Relaxed structures from a DFT study of these cases:
- C on O's site with added F near the interface of amorphous Al2O3 on amorphous InGaZnO4
- C on O's site near the interface of amorphous Al2O3 on amorphous InGaZnO4

They can include metastable forms and reference structures, such as a clean host or a free molecule. Learned potentials proposed many of the starting structures, and made any amorphous part.

A periodic cell (Al52CFGa20In20O157Zn20, charge +5), relaxed in r2SCAN:
271
Lattice="11 0 0 0 11 0 0 0 25.6374" pbc="T T T"
O 7.544 9.484 0.248
Ga 8.32 3.753 0.27
O 0.263 9.928 0.274
In 2.623 3.963 0.501
Zn 6.97 0.273 0.721
Zn 3.565 0.488 0.688
O 5.672 7.197 0.652
Ga 5.731 5.32 1.044
In 9.386 9.092 1.029
O 5.859 3.269 1.144
O 9.006 5.308 1.107
In 10.956 6.155 1.135
In 3.585 7.517 1.133
O 1.4 7.72 1.177
O 3.879 5.363 1.461
O 9.127 2.655 1.563
Zn 0.013 2.951 1.622
O 3.192 2.177 1.704
O 3.272 9.864 1.743
O 0.465 1.018 1.766
Zn 1.402 9.628 1.868
O 0.955 4.523 2.204
O 5.731 0.3 2.404
O 8.699 10.673 2.404
Ga 5.529 2.146 2.486
O 9.587 7.574 2.566
O 6.426 5.657 2.857
Zn 8.42 5.89 2.883
Ga 10.274 0.404 2.983
O 4.305 7.765 3.167
Zn 8.656 2.986 3.36
Ga 2.754 2.084 3.472
O 0.26 9.788 3.482
In 4.238 9.961 3.583
O 6.977 2.228 3.701
Zn 4.876 4.84 3.785
O 0.996 6.814 3.809
O 4.486 2.842 3.887
Ga 1.341 4.979 3.963
Ga 10.632 8.04 4.02
In 7.322 0.02 4.064
O 9.342 4.514 4.312
Zn 2.826 7.234 4.304
In 6.045 7.436 4.336
O 9.941 1.537 4.395
O 1.559 3.079 4.42
O 2.896 0.517 4.455
O 3.164 5.301 4.607
O 5.96 9.527 4.654
Zn 1.468 10.19 4.941
O 7.951 7.037 5.039
O 2.908 8.938 5.196
Ga 5.802 2.603 5.33
Zn 10.741 3.25 5.348
O 6.149 4.431 5.46
O 8.622 10.095 5.524
O 6.758 1.136 5.879
O 0.776 4.937 5.928
In 8.213 5.128 5.934
O 10.673 8.249 5.858
O 5.132 7.004 6.229
In 9.758 0.614 6.344
In 2.699 4.02 6.283
Zn 2.828 0.945 6.543
O 4.24 2.425 6.493
O 0.756 10.816 6.644
Zn 0.272 6.572 6.739
In 8.644 8.326 6.679
O 9.814 2.665 7
In 3.815 8.36 6.991
Zn 5.651 5.423 7.238
O 1.734 2.462 7.297
O 4.218 10.53 7.327
O 9.366 6.378 7.395
In 6.416 10.858 7.398
O 1.748 7.685 7.648
Ga 0.744 9.276 7.673
O 7.388 4.473 7.786
O 3.948 4.599 7.94
O 8.455 0.485 8.043
O 7.061 8.967 8.05
Ga 4.4 2.633 8.367
In 8.08 2.582 8.402
O 6.064 1.784 8.528
O 10.092 9.094 8.567
In 0.287 3.013 8.652
Zn 8.56 5.517 8.995
O 4.144 8.457 9.125
O 1.907 9.861 9.147
Ga 3.815 10.408 9.165
O 3.326 1.305 9.351
O 5.809 6.091 9.39
O 9.506 3.846 9.561
Ga 4.258 5.2 9.709
Zn 2.203 7.855 9.709
In 6.204 8.073 9.726
O 10.775 1.302 9.789
In 9.251 10.909 9.87
O 1.762 3.846 10.048
Zn 1.407 0.419 10.055
Ga 10.001 7.959 10.062
O 4.542 3.424 10.166
O 8.375 7.046 10.238
O 0.499 6.968 10.344
O 5.374 10.568 10.306
Zn 6.062 1.426 10.453
O 8.001 1.521 10.534
Ga 2.948 2.623 10.847
O 3.154 6.208 10.82
O 9.784 9.422 11.241
In 1.054 5.27 11.447
In 9.321 2.802 11.513
O 2.059 1.224 11.674
O 2.954 9.06 11.691
Ga 3.917 7.392 12.023
O 5.629 8.189 12.044
Zn 4.549 10.117 11.954
Zn 8.159 6.287 12.057
O 0.037 3.59 12.247
O 5.612 2.168 12.265
O 8.202 4.46 12.336
O 3.71 3.293 12.668
O 9.957 1.089 12.806
C 4.995 3.262 12.796
Ga 0.761 1.135 12.963
O 8.223 7.888 13.12
Ga 9.774 9.011 13.051
F 4.178 0.426 13.351
O 0.43 8.178 13.37
Ga 2.123 9.027 13.382
O 5.667 4.051 13.472
O 0.791 5.51 13.536
O 3.113 7.255 13.583
Ga 6.183 1.186 13.765
Ga 6.586 8.482 13.758
O 1.42 10.697 13.938
O 7.681 2.177 14.022
Al 7.873 3.984 14.008
Al 0.178 3.931 14.056
O 1.205 2.43 14.229
O 6.441 10.351 14.172
Zn 3.12 1.829 14.344
Al 0.623 6.871 14.598
O 9.488 9.931 14.576
O 9.524 3.769 14.769
In 9.282 1.02 14.868
O 7.431 5.497 14.904
O 3.048 9.175 15.081
O 5.742 7.626 15.184
Al 3.556 7.446 15.393
O 5.344 1.418 15.465
O 4.1 5.717 15.504
O 10.128 7.153 15.475
Al 5.803 5.697 15.747
Al 1.911 10.346 15.725
O 3.174 3.307 15.757
O 1.881 6.726 15.776
O 0.747 4.196 15.937
Al 8.57 6.449 16.018
Al 9.814 8.903 15.996
Al 6.23 10.92 15.977
O 2.33 0.991 16.139
Al 1.324 2.46 16.149
Al 2.511 5.018 16.054
O 8.173 8.226 16.323
O 7.905 0.248 16.352
O 10.563 1.859 16.363
O 0.411 9.623 16.412
Al 4.68 2.766 16.52
Al 9.807 3.536 16.65
O 5.854 4.057 16.623
O 5.471 9.659 16.835
Al 6.514 8.171 16.955
O 8.949 5.099 17.108
O 8.121 2.77 17.234
O 6.709 6.344 17.277
O 3.896 7.641 17.309
Al 7.325 4.309 17.585
O 2.692 10.178 17.631
O 2.524 5.128 17.835
Al 7.942 1.153 17.88
Al 4.121 9.258 17.902
O 4.284 1.945 17.986
O 1.546 2.522 18.026
Al 0.932 9.554 18.143
Al 2.649 1.02 18.22
Al 2.707 6.805 18.355
O 10.36 3.486 18.467
O 6.456 0.507 18.592
O 1.381 7.924 18.581
Al 1.19 4.278 18.695
O 6.756 8.441 18.716
O 10.2 9.08 18.656
O 9.362 0.825 18.838
Al 10.908 1.782 18.786
O 0.899 0.206 18.856
O 0.152 5.714 18.917
Al 9.487 5.014 19.248
Al 7.231 6.739 19.161
O 7.494 4.713 19.294
O 8.967 6.786 19.305
Al 10.707 7.41 19.317
Al 5.125 1.474 19.525
O 4.542 9.304 19.645
Al 9.483 10.284 19.725
Al 6.375 9.899 19.823
O 3.355 0.829 19.916
O 3.464 6.697 19.954
O 5.957 6.341 20.33
O 1.927 4.197 20.36
O 0.494 1.914 20.499
O 6.02 2.766 20.462
O 7.98 10.166 20.526
Al 0.994 0.179 20.781
Al 6.159 4.587 20.801
Al 4.852 7.71 20.763
O 5.593 0.309 20.883
O 2.055 9.728 20.859
O 9.796 4.671 20.964
O 0.1 7.452 21.042
Al 3.762 10.399 21.003
Al 2.972 5.45 21.09
O 10.445 10.395 21.141
O 6.219 8.735 21.449
Al 1.345 2.992 21.534
O 4.405 4.548 21.647
Al 6.625 1.626 21.843
Al 1.661 8.153 21.798
Al 0.074 5.765 21.856
O 3.627 8.261 22.015
O 1.85 6.273 22.174
Al 7.594 9.594 22.163
O 8.283 2.327 22.269
O 7.203 4.845 22.297
Al 8.878 4.173 22.408
O 2.725 2.44 22.541
O 1.028 0.46 22.579
O 0.487 3.995 22.66
O 3.89 10.921 22.787
Al 4.17 3.363 22.937
Al 10.617 10.238 22.921
O 7.002 0.089 23.027
O 9.072 9.076 23.02
O 5.623 2.372 23.145
O 9.794 5.918 23.122
Al 2.501 0.841 23.345
O 0.781 8.85 23.305
O 5.035 6.445 23.591
Al 6.596 5.774 23.688
Al 4.149 7.914 23.653
Al 9.292 7.454 23.774
Al 5.37 10.836 23.775
Al 8.725 1.709 23.887
O 10.026 0.537 24.228
O 9.355 3.525 24.216
O 7.589 7.175 24.205
Al 0.138 3.95 24.347
O 5.364 9.128 24.256
O 4.093 3.502 24.704
O 2.854 8.063 24.822
O 2.169 0.513 25.005
Al 5.738 2.643 25.018
Al 1.065 8.406 25.035
O 6.738 4.638 25.088
O 7.516 1.96 25.19
O 1.042 5.164 25.233
Al 6.552 8.225 25.201
O 5.216 0.811 25.275
O 10.28 7.665 25.251
O 0.656 2.601 25.367
Al 0.466 0.763 25.516

A periodic cell (Al52CFGa20In20O157Zn20, charge +5), relaxed in r2SCAN:
271
Lattice="11 0 0 0 11 0 0 0 25.6374" pbc="T T T"
O 7.547 9.479 0.228
Ga 8.306 3.741 0.3
O 0.271 9.921 0.256
In 2.6 3.919 0.513
Zn 7.011 0.269 0.741
Zn 3.592 0.465 0.687
O 5.689 7.171 0.68
In 9.39 9.094 1.005
Ga 5.702 5.282 1.068
In 3.577 7.476 1.095
O 5.874 3.232 1.173
O 9.003 5.277 1.159
In 10.955 6.139 1.179
O 1.396 7.709 1.188
O 3.851 5.34 1.422
O 9.101 2.618 1.58
Zn 10.98 2.918 1.635
O 3.198 2.142 1.711
O 3.285 9.826 1.701
O 0.453 0.994 1.771
Zn 1.416 9.633 1.845
O 0.963 4.452 2.214
O 5.725 0.253 2.398
O 8.676 10.671 2.367
Ga 5.531 2.093 2.499
O 9.584 7.567 2.518
O 6.385 5.566 2.881
Zn 8.398 5.895 2.915
Ga 10.252 0.37 2.985
O 4.269 7.693 3.122
Zn 8.63 2.92 3.378
O 0.253 9.754 3.438
Ga 2.75 2.016 3.47
In 4.223 9.89 3.548
O 6.972 2.125 3.756
O 0.925 6.697 3.786
O 4.486 2.757 3.906
Zn 4.893 4.735 3.876
Ga 1.325 4.871 3.984
Ga 10.626 8.012 3.965
In 7.293 10.928 4.073
Zn 2.763 7.144 4.171
O 9.353 4.422 4.337
In 6.003 7.338 4.286
O 2.876 0.433 4.423
O 9.939 1.489 4.411
O 1.565 2.986 4.457
O 3.147 5.226 4.619
O 5.945 9.407 4.582
O 7.955 6.931 4.882
Zn 1.432 10.124 4.925
O 2.853 8.84 5.091
Zn 10.711 3.176 5.343
Ga 5.805 2.457 5.359
O 8.713 10.029 5.376
O 6.147 4.291 5.515
O 10.67 8.206 5.79
O 6.696 0.96 5.948
In 8.177 5.075 5.903
O 0.782 4.834 5.963
O 5.107 6.825 6.179
In 2.718 3.945 6.301
In 9.722 0.52 6.352
Zn 2.801 0.833 6.505
O 4.221 2.32 6.464
In 8.629 8.268 6.534
O 0.754 10.768 6.635
Zn 0.246 6.514 6.65
In 3.78 8.235 6.844
O 9.843 2.548 7.028
O 4.088 10.41 7.25
Zn 5.641 5.306 7.299
O 9.348 6.345 7.28
O 1.843 2.389 7.397
O 1.683 7.618 7.553
In 6.33 10.789 7.594
O 6.984 8.781 7.724
Ga 0.72 9.225 7.663
O 7.433 4.464 7.805
O 8.413 0.412 8.083
O 3.995 4.409 8.083
Ga 4.344 2.493 8.329
In 8.1 2.574 8.362
O 10.075 9.088 8.527
O 6.051 1.822 8.575
In 0.325 2.955 8.638
Zn 8.652 5.555 8.942
O 4.009 8.178 8.96
Ga 3.744 10.163 9.082
O 1.856 9.737 9.191
O 3.386 1.149 9.382
O 9.657 3.947 9.505
O 5.836 5.976 9.463
In 6.163 8.003 9.472
Zn 2.184 7.608 9.551
O 5.562 10.123 9.712
O 10.83 1.278 9.866
Ga 4.32 5.063 9.876
In 9.206 10.995 9.943
O 1.798 3.826 10.036
Ga 10.014 8.007 10.036
O 8.36 7.128 10.116
Zn 1.383 0.24 10.181
O 0.474 6.932 10.314
O 8.073 1.789 10.431
O 4.554 3.281 10.434
Zn 6.074 1.765 10.522
Ga 2.889 2.482 10.707
O 3.172 6.161 10.887
O 9.824 9.48 11.233
In 9.401 2.991 11.437
In 1.087 5.272 11.449
O 2.038 1.24 11.723
O 3.22 9.214 11.696
Zn 4.971 10.089 11.651
Zn 7.976 6.516 11.931
O 5.976 0.641 11.983
Ga 3.982 7.425 12.036
O 5.729 8.116 12.073
O 0.158 3.531 12.276
O 8.45 4.729 12.31
O 9.848 1.251 12.914
O 5.462 4.886 12.933
Ga 0.703 1.249 12.985
O 8.234 7.989 13.142
Ga 9.814 9.033 13.053
O 4.548 2.83 13.186
C 5.514 3.702 13.237
O 0.509 8.267 13.303
Ga 2.237 9.194 13.332
O 0.697 5.55 13.526
F 3.869 0.382 13.627
O 3.094 7.362 13.567
Ga 5.639 1.091 13.68
O 6.669 3.122 13.665
Ga 6.587 8.573 13.804
Al 8.009 4.329 13.946
O 1.301 10.758 13.948
Al 0.161 3.961 14.092
O 1.2 2.487 14.294
O 6.407 10.366 14.319
Zn 3.099 1.995 14.398
Al 0.664 6.968 14.531
O 9.518 9.948 14.587
O 9.441 3.61 14.727
O 7.478 5.682 14.92
In 9.425 0.982 14.969
O 3.01 9.244 15.106
O 5.76 7.695 15.252
O 10.165 7.237 15.443
Al 3.539 7.522 15.388
O 5.409 1.482 15.54
O 4.105 5.788 15.499
Al 1.889 10.431 15.72
O 3.148 3.394 15.846
Al 5.813 5.832 15.774
O 1.875 6.771 15.752
O 0.665 4.245 15.953
Al 9.857 8.953 16.017
Al 6.285 10.992 16.005
Al 2.516 5.105 16.085
Al 8.618 6.563 16.06
O 2.313 1.058 16.203
Al 1.335 2.537 16.223
O 7.967 0.379 16.357
O 8.225 8.31 16.401
O 10.59 1.904 16.455
Al 4.707 2.837 16.547
O 0.41 9.718 16.455
O 5.868 4.156 16.598
Al 9.809 3.576 16.704
O 5.519 9.74 16.905
Al 6.545 8.251 16.996
O 8.974 5.157 17.068
O 8.124 2.853 17.264
O 6.742 6.409 17.313
O 3.889 7.704 17.317
Al 7.334 4.407 17.579
O 2.706 10.235 17.669
Al 7.962 1.243 17.922
O 2.508 5.204 17.855
Al 4.138 9.32 17.913
O 4.297 2.032 18.019
O 1.555 2.599 18.082
Al 2.663 1.077 18.238
Al 0.958 9.617 18.179
Al 2.722 6.872 18.387
O 10.355 3.54 18.508
O 6.483 0.572 18.603
O 1.387 7.974 18.599
Al 1.198 4.34 18.742
O 10.221 9.133 18.694
Al 10.92 1.838 18.83
O 6.776 8.485 18.761
O 0.91 0.268 18.889
O 9.372 0.885 18.878
O 0.153 5.762 18.95
Al 7.247 6.786 19.197
O 7.519 4.769 19.299
Al 9.495 5.059 19.3
O 8.983 6.832 19.333
Al 10.72 7.462 19.347
Al 5.143 1.528 19.54
O 4.554 9.344 19.665
Al 6.386 9.943 19.849
Al 9.492 10.335 19.751
O 3.377 0.88 19.928
O 3.482 6.731 19.974
O 1.938 4.245 20.395
O 5.97 6.375 20.359
O 0.499 1.957 20.542
O 6.046 2.809 20.48
O 7.99 10.209 20.55
Al 0.999 0.219 20.813
Al 6.169 4.621 20.829
Al 4.866 7.752 20.778
O 5.609 0.353 20.89
O 2.067 9.768 20.873
O 9.813 4.693 20.997
Al 3.773 10.448 21.008
Al 2.992 5.492 21.123
O 0.117 7.48 21.069
O 10.452 10.431 21.168
O 6.227 8.774 21.473
Al 1.364 3.031 21.566
O 4.417 4.574 21.669
Al 1.675 8.187 21.819
Al 6.64 1.654 21.861
Al 0.092 5.791 21.889
O 3.634 8.278 22.028
O 1.865 6.306 22.205
Al 7.61 9.618 22.182
O 8.298 2.346 22.284
O 7.214 4.864 22.319
Al 8.89 4.197 22.439
O 1.041 0.481 22.608
O 2.742 2.459 22.554
O 0.506 4.026 22.694
O 3.908 10.942 22.795
Al 10.628 10.253 22.944
O 7.009 0.105 23.043
Al 4.184 3.382 22.959
O 9.081 9.084 23.035
O 9.796 5.928 23.139
O 5.641 2.4 23.158
O 0.79 8.87 23.317
Al 2.52 0.861 23.363
O 5.034 6.443 23.617
Al 6.594 5.769 23.721
Al 4.147 7.912 23.66
Al 9.286 7.46 23.788
Al 5.383 10.826 23.79
Al 8.733 1.72 23.9
O 10.03 0.546 24.242
O 9.357 3.537 24.241
O 7.588 7.17 24.223
O 5.355 9.12 24.278
Al 0.134 3.961 24.375
O 4.095 3.486 24.727
O 2.839 8.042 24.812
O 2.183 0.526 25.019
Al 5.743 2.633 25.034
Al 1.056 8.387 25.04
O 6.727 4.623 25.113
O 7.524 1.958 25.199
Al 6.545 8.211 25.221
O 5.233 0.807 25.28
O 1.031 5.169 25.265
O 10.284 7.653 25.255
O 0.661 2.601 25.381
Al 0.477 0.759 25.522

A periodic cell (Al52CFGa20In20O157Zn20, charge +4, net moment 1 μB), relaxed in r2SCAN:
271
Lattice="11 0 0 0 11 0 0 0 25.6374" pbc="T T T"
O 7.553 9.473 0.239
Ga 8.311 3.748 0.299
O 0.274 9.914 0.252
In 2.599 3.93 0.517
Zn 6.988 0.259 0.73
Zn 3.575 0.506 0.705
O 5.693 7.177 0.679
In 9.398 9.085 1.019
Ga 5.704 5.29 1.069
In 3.579 7.49 1.108
O 5.857 3.235 1.175
O 8.996 5.292 1.157
In 10.957 6.139 1.179
O 1.399 7.712 1.176
O 3.853 5.356 1.404
O 9.111 2.631 1.574
Zn 0 2.912 1.639
O 3.157 2.169 1.728
O 3.29 9.864 1.723
O 0.447 0.985 1.761
Zn 1.424 9.633 1.847
O 0.956 4.467 2.223
O 5.76 0.277 2.402
O 8.715 10.652 2.39
Ga 5.605 2.116 2.536
O 9.624 7.563 2.538
O 6.401 5.578 2.871
Zn 8.429 5.881 2.943
Ga 10.288 0.352 3.009
O 4.283 7.723 3.12
Zn 8.692 2.929 3.388
Ga 2.783 2.041 3.503
O 0.308 9.76 3.476
In 4.238 9.912 3.57
O 7.027 2.154 3.776
O 1.001 6.732 3.788
O 4.526 2.752 3.932
Zn 4.933 4.747 3.908
Ga 1.361 4.903 3.987
Ga 10.678 8.01 3.985
In 7.329 10.946 4.08
O 9.391 4.448 4.337
Zn 2.837 7.157 4.262
In 6.04 7.361 4.257
O 9.985 1.503 4.411
O 2.917 0.469 4.474
O 1.59 3.021 4.47
O 3.18 5.229 4.617
O 5.983 9.425 4.566
O 7.973 6.921 4.906
Zn 1.483 10.15 4.976
O 2.908 8.871 5.14
Ga 5.826 2.491 5.407
Zn 10.765 3.201 5.37
O 8.733 10.049 5.402
O 6.185 4.324 5.498
O 10.675 8.189 5.809
O 6.693 0.965 5.928
In 8.233 5.059 5.938
O 0.807 4.885 5.973
O 5.111 6.894 6.125
In 2.732 3.99 6.35
In 9.761 0.558 6.355
In 8.642 8.264 6.543
Zn 2.878 0.904 6.582
O 4.272 2.396 6.571
Zn 0.268 6.543 6.719
O 0.765 10.776 6.67
In 3.855 8.302 6.911
O 9.838 2.613 7.021
Zn 5.687 5.415 7.265
O 9.36 6.343 7.349
O 4.152 10.464 7.29
O 1.801 2.419 7.398
O 1.737 7.663 7.596
In 6.407 10.789 7.573
Ga 0.783 9.271 7.741
O 7.42 4.434 7.792
O 7.045 8.79 7.794
O 3.984 4.605 7.982
O 8.49 0.425 8.067
Ga 4.481 2.636 8.443
In 8.117 2.557 8.441
O 6.126 1.802 8.599
O 10.136 9.095 8.61
In 0.29 3.042 8.657
Zn 8.54 5.54 8.988
O 4.119 8.305 9.037
Ga 3.88 10.232 9.147
O 1.945 9.803 9.213
O 5.886 6.106 9.326
O 3.446 1.204 9.459
O 9.52 3.868 9.566
Zn 2.217 7.694 9.586
In 6.266 8.124 9.648
O 10.894 1.312 9.817
Ga 4.338 5.263 9.757
O 5.714 10.288 9.753
In 9.384 10.912 9.885
Zn 1.551 0.49 9.955
O 1.74 3.866 10.059
Ga 10.012 7.95 10.095
O 4.539 3.47 10.209
O 8.369 7.08 10.209
O 0.501 6.935 10.329
Zn 6.233 1.102 10.456
O 8.123 1.522 10.515
Ga 2.971 2.693 10.808
O 3.179 6.317 10.801
O 9.81 9.414 11.276
In 9.297 2.899 11.536
In 1.117 5.311 11.495
O 2.17 1.269 11.749
O 3.176 9.286 11.777
Zn 7.849 6.401 12.013
Ga 4.07 7.533 11.974
O 5.869 7.935 11.973
Zn 3.843 0.02 12.064
O 5.269 1.285 12.057
O 0.025 3.662 12.273
O 8.152 4.558 12.341
O 5.183 5.155 12.46
O 3.442 3.695 12.687
O 9.958 1.181 12.827
C 4.585 4.232 12.935
Ga 0.763 1.125 13.004
Ga 9.787 8.979 13.079
O 8.237 7.899 13.204
O 0.461 8.147 13.352
Ga 2.164 9.013 13.38
O 3.183 7.329 13.511
O 0.897 5.506 13.595
Ga 6.059 1.256 13.68
Ga 6.56 8.555 13.707
O 7.563 2.306 13.88
O 1.325 10.642 13.916
F 3.781 0.608 13.952
Al 7.982 4.057 14.009
Al 0.198 3.957 14.08
Zn 3.13 2.365 14.176
O 6.408 10.397 14.175
O 1.18 2.44 14.26
Al 0.636 6.886 14.617
O 9.507 9.964 14.569
In 9.204 1.056 14.833
O 9.549 3.788 14.783
O 7.384 5.481 14.918
O 3.02 9.187 15.104
O 5.742 7.668 15.188
O 4.102 5.72 15.437
Al 3.587 7.479 15.354
O 5.493 1.518 15.511
O 10.13 7.165 15.476
Al 1.894 10.395 15.694
O 3.183 3.341 15.828
Al 5.791 5.754 15.801
O 1.916 6.76 15.773
Al 6.246 10.953 15.918
O 0.761 4.212 15.963
Al 8.556 6.482 16.021
Al 9.823 8.937 15.99
Al 2.508 5.053 16.08
Al 1.282 2.453 16.192
O 2.224 0.99 16.292
O 10.512 1.885 16.349
O 8.194 8.258 16.34
O 7.922 0.259 16.351
O 0.419 9.63 16.421
Al 4.707 2.759 16.55
Al 9.78 3.54 16.683
O 5.805 4.122 16.698
O 5.492 9.717 16.841
Al 6.529 8.23 16.949
O 8.929 5.114 17.095
O 8.088 2.784 17.227
O 6.726 6.397 17.283
O 3.94 7.646 17.308
Al 7.314 4.324 17.598
O 2.702 10.156 17.689
Al 7.939 1.161 17.881
O 2.532 5.162 17.854
Al 4.149 9.275 17.899
O 4.272 1.944 18.005
O 1.512 2.565 18.076
Al 0.952 9.565 18.146
Al 2.619 1.015 18.204
Al 2.732 6.838 18.36
O 10.312 3.493 18.489
O 6.47 0.528 18.63
O 1.382 7.922 18.582
Al 1.192 4.303 18.708
O 6.766 8.477 18.72
O 10.213 9.091 18.676
Al 10.898 1.805 18.831
O 0.887 0.22 18.877
O 9.356 0.842 18.852
O 0.133 5.717 18.911
Al 7.233 6.774 19.162
O 7.496 4.728 19.303
Al 9.475 5.024 19.272
O 8.967 6.8 19.322
Al 10.713 7.419 19.319
Al 5.112 1.486 19.539
O 4.556 9.316 19.656
Al 9.492 10.298 19.735
Al 6.384 9.93 19.83
O 3.335 0.844 19.933
O 3.471 6.712 19.965
O 5.962 6.358 20.331
O 1.918 4.223 20.38
O 0.483 1.923 20.538
O 6.013 2.781 20.475
O 7.989 10.18 20.542
Al 1.004 0.184 20.793
Al 6.16 4.602 20.81
Al 4.86 7.731 20.766
O 5.584 0.324 20.9
O 2.06 9.725 20.87
O 9.8 4.672 20.98
O 0.112 7.443 21.045
Al 3.761 10.415 21.004
Al 2.977 5.468 21.104
O 10.451 10.402 21.154
O 6.227 8.745 21.462
Al 1.351 3.006 21.551
O 4.406 4.561 21.662
Al 1.666 8.154 21.806
Al 6.62 1.636 21.854
Al 0.081 5.765 21.87
O 3.635 8.253 22.023
O 1.856 6.279 22.196
Al 7.601 9.599 22.172
O 8.281 2.333 22.28
O 7.202 4.851 22.309
Al 8.877 4.181 22.424
O 2.731 2.445 22.548
O 1.041 0.45 22.596
O 0.492 4.002 22.682
O 3.894 10.916 22.797
Al 10.624 10.235 22.93
O 7.001 0.09 23.037
Al 4.173 3.37 22.954
O 9.074 9.071 23.029
O 9.792 5.915 23.128
O 5.629 2.385 23.157
O 0.779 8.84 23.307
Al 2.511 0.845 23.357
O 5.032 6.43 23.621
Al 6.592 5.759 23.715
Al 4.151 7.902 23.658
Al 9.289 7.448 23.784
Al 5.372 10.818 23.786
Al 8.722 1.71 23.897
O 10.024 0.536 24.23
O 9.346 3.53 24.233
O 7.59 7.158 24.219
O 5.366 9.11 24.27
Al 0.127 3.95 24.366
O 4.085 3.477 24.723
O 2.847 8.051 24.812
O 2.178 0.527 25.017
Al 5.735 2.627 25.036
Al 1.058 8.382 25.036
O 6.725 4.615 25.111
O 7.516 1.95 25.201
Al 6.554 8.207 25.218
O 5.22 0.799 25.279
O 1.022 5.16 25.259
O 10.281 7.646 25.255
O 0.646 2.593 25.374
Al 0.468 0.753 25.517
